Calculated properties

Hg2Li2SrP2 (R-3m) by rMS-RPBEl → D(E) averaged from about 0.2 eV below to about 0.2 eV above E_F 0.566 states/eV per atom
RuCo2Ni (Cm), at 16 GPa by optPBE-vdW → D(E) averaged from about 0.2 eV below to about 0.2 eV above E_F 1.445 states/eV per atom, average Fermi velocity 2.481 10⁵ m/s, spin polarisation near the Fermi level -11.08 %, largest local spin magnetic moment μ_spin 0.853 μ_B
cubic CdSnBi2 (Fm-3m), under 3 GPa by PBEsol+D3(BJ) → D(E) averaged from about 0.2 eV below to about 0.2 eV above E_F 0.562 states/eV per atom, average Fermi velocity 8.883 10⁵ m/s
Fe2In3 (P-3m1) by PBEsol+SOC → D(E) averaged from about 0.2 eV below to about 0.2 eV above E_F 0.580 states/eV per atom, largest local spin magnetic moment μ_spin 2.217 μ_B, maximum on-site orbital magnetic moment (absolute value) 0.098 μ_B
hexagonal Zr6MnSn2 (P-62m), under 2 GPa by DFT (PBEsol) → D(E) averaged from about 0.2 eV below to about 0.2 eV above E_F 1.075 states/eV per atom
Au5Zn4Pb (P4/mmm), on the lattice of Au5Zn4Ge by r2SCAN meta-GGA → D(E) averaged from about 0.2 eV below to about 0.2 eV above E_F 0.252 states/eV per atom
rhombohedral Ti4IrNi3 (R-3m) by DFT (PBEsol) → D(E) averaged from about 0.2 eV below to about 0.2 eV above E_F 1.224 states/eV per atom, polycrystalline shear modulus in the Voigt-Reuss-Hill approximation 36.16 GPa, VRH-averaged elastic modulus E 102.0 GPa, C11 263.1 GPa, C12 168.6 GPa, C13 146.1 GPa
orthorhombic V5Si (Cmmm), biaxial ε_∥ = +2%, (001) plane by DFT-LDA → D(E) averaged from about 0.2 eV below to about 0.2 eV above E_F 0.989 states/eV per atom
tetragonal Ti3NbCu2 (P4/mmm), biaxial ε_∥ = -1.2%, (100) plane by OFR2 → D(E) averaged from about 0.2 eV below to about 0.2 eV above E_F 1.443 states/eV per atom
tetragonal Sn3Ge7 (I-4m2) by r2SCAN+rVV10 → D(E) averaged from about 0.2 eV below to about 0.2 eV above E_F 0.065 states/eV per atom
rhombohedral Sc2Rh4ZnIn (R-3m) by MS-B86bl → D(E) averaged from about 0.2 eV below to about 0.2 eV above E_F 0.334 states/eV per atom
tetragonal PtInPb (P4/nmm), fixed PtAlIn cell by r2SCAN-L → D(E) averaged from about 0.2 eV below to about 0.2 eV above E_F 0.304 states/eV per atom